AgZnHgI5 [P1] | DD-PBE0 | calculated band gap 3.31 eV
SrMgO4 [C2] | PBEsol+D3(BJ) | electron effective mass m* 1.32 m_e
rhombohedral ScBiSbInO6 [R3], at a pressure of 8 GPa | DFT-HSE06 | calculated band gap 3.66 eV
orthorhombic Ta-In compound Ta3In [Cmmm] | r²SCAN+SOC | volume per atom 18.8 Å^3/atom